Relaxed structures from a DFT study of Ta on Ga's site in GaN (P63mc)

They can include metastable forms, forms that only their symmetry keeps from distorting, and reference structures, such as a clean host or a free molecule. Many lattices were held, and may come from another functional. Learned potentials proposed many of the starting structures, and made any amorphous part.

A supercell with the defect (77 Ga, 78 N and 1 Ta atoms, charge +1, net moment 1 μB), relaxed in HSE06:
156
Lattice="11.1438 -2.7574 5.1846 -1.592 -8.2721 10.3692 6.3679 -5.5148 -10.3692" pbc="T T T"
N 7.955 -6.432 -8.416
Ga 6.374 -7.362 -7.773
N 6.358 -7.354 -5.823
N 9.519 -7.356 -5.825
N 12.636 -7.367 -5.832
N 4.777 -4.593 -5.823
Ga 6.368 -9.192 -5.185
Ga 4.771 -6.434 -5.183
Ga 7.937 -6.431 -5.179
Ga 11.06 -6.414 -5.164
N 6.37 -9.189 -3.231
N 9.55 -9.19 -3.231
N 12.73 -9.199 -3.235
N 15.923 -9.2 -3.234
N 4.778 -6.43 -3.232
N 7.956 -6.432 -3.228
N 11.136 -6.434 -3.222
N 3.184 -3.678 -3.233
N 6.368 -3.673 -3.226
Ga 4.783 -10.106 -2.595
Ga 7.96 -10.111 -2.592
Ga 11.133 -10.116 -2.59
Ga 14.326 -10.114 -2.592
Ga 6.366 -7.351 -2.592
Ga 9.54 -7.355 -2.584
Ga 12.714 -7.374 -2.58
Ga 15.942 -7.374 -2.577
Ga 4.776 -4.593 -2.593
Ga 7.959 -4.594 -2.591
N 6.4 -12.871 -0.641
N 4.779 -10.105 -0.638
N 7.962 -10.108 -0.638
N 11.142 -10.106 -0.64
N 14.325 -10.106 -0.643
N 9.55 -7.351 -0.634
N 12.735 -7.353 -0.64
N 3.189 -7.344 -0.644
N 6.369 -7.349 -0.638
N 4.777 -4.594 -0.639
N 7.961 -4.595 -0.637
N 11.147 -4.596 -0.636
N 3.187 -1.841 -0.64
Ga 4.859 -11.929 0.02
Ga 7.981 -11.944 0.002
Ga 11.142 -11.943 -0.01
Ga 14.338 -11.944 -0.011
Ga 3.207 -9.16 0.005
Ga 6.378 -9.181 0.001
Ga 9.551 -9.188 0.001
Ga 12.734 -9.193 0
Ga 4.781 -6.428 -0.001
Ga 7.959 -6.432 0.002
Ga 11.142 -6.434 0.001
Ga 14.327 -6.434 0.001
Ga 3.186 -3.678 -0.002
Ga 6.368 -3.682 -0.007
Ga 9.554 -3.683 -0.006
Ga 1.603 -0.922 0.001
N 9.536 -14.7 1.95
N 11.131 -11.938 1.944
N 14.342 -11.939 1.942
N 3.182 -9.198 1.95
N 4.783 -11.948 1.963
N 7.96 -11.945 1.956
N 6.366 -9.19 1.955
N 9.547 -9.186 1.954
N 12.735 -9.192 1.952
N 1.592 -6.438 1.951
N 4.773 -6.439 1.953
N 7.958 -6.431 1.957
N 11.145 -6.438 1.953
N 3.181 -3.677 1.953
N 6.363 -3.686 1.953
N 9.556 -3.686 1.954
Ga 12.736 -12.821 2.54
Ga 6.328 -1.856 2.544
Ga 6.376 -12.869 2.602
Ga 9.547 -12.862 2.592
Ga 4.78 -10.107 2.6
Ga 7.958 -10.106 2.594
Ga 11.138 -10.098 2.588
Ga 14.332 -10.101 2.586
Ga 3.182 -7.354 2.594
Ga 6.367 -7.352 2.593
Ga 12.738 -7.354 2.59
Ga 9.55 -7.35 2.592
Ga 1.591 -4.6 2.591
Ga 4.765 -4.605 2.588
Ga 7.959 -4.597 2.589
Ga 11.155 -4.604 2.587
Ga 3.171 -1.841 2.59
N 14.427 -15.644 4.542
N 9.547 -12.86 4.55
N 12.732 -12.821 4.506
N 1.592 -10.114 4.544
N 7.957 -10.104 4.549
N 11.138 -10.096 4.542
N 3.181 -7.359 4.545
N 12.741 -7.356 4.543
N 6.367 -7.349 4.548
N 9.55 -7.345 4.547
N 1.588 -4.599 4.544
N 4.758 -4.608 4.543
N 7.959 -4.58 4.548
N 11.161 -4.608 4.541
N 6.366 -12.865 4.553
N 4.776 -10.107 4.55
Ta 12.74 -14.763 5.072
Ga 4.776 -11.943 5.19
Ga 7.95 -11.936 5.191
Ga 11.12 -11.913 5.191
Ga 3.183 -9.195 5.189
Ga 6.366 -9.187 5.19
Ga 9.545 -9.182 5.187
Ga 12.738 -9.189 5.183
Ga 1.592 -6.435 5.182
Ga 4.768 -6.447 5.187
Ga 7.957 -6.437 5.187
Ga 11.153 -6.446 5.184
Ga 3.17 -3.679 5.186
Ga 6.337 -3.727 5.192
Ga 9.582 -3.731 5.193
N 12.736 -14.726 7.116
N 11.145 -11.954 7.136
N 7.96 -11.946 7.145
N 3.186 -9.194 7.142
N 6.368 -9.19 7.146
N 9.551 -9.193 7.141
N 1.598 -6.432 7.135
N 4.778 -6.437 7.141
N 7.959 -6.434 7.14
N 11.146 -6.437 7.136
Ga 9.549 -12.865 7.783
Ga 12.736 -12.863 7.779
Ga 1.594 -10.113 7.775
Ga 4.778 -10.109 7.783
Ga 7.959 -10.108 7.784
Ga 11.145 -10.109 7.777
Ga 0.016 -7.355 7.774
Ga 3.185 -7.355 7.774
Ga 6.368 -7.355 7.782
Ga 9.554 -7.354 7.774
N 4.78 -10.108 9.746
N 7.96 -10.109 9.746
N 11.146 -10.114 9.728
N 3.192 -7.353 9.727
N 6.372 -7.354 9.745
N 9.555 -7.353 9.727
Ga 11.146 -11.949 10.369
Ga 3.179 -9.188 10.361
Ga 6.37 -9.191 10.378
Ga 9.562 -9.188 10.36
N 11.147 -11.949 12.322
N 9.568 -9.187 12.319
N 6.368 -9.193 12.38
Ga 8 -10.128 12.913
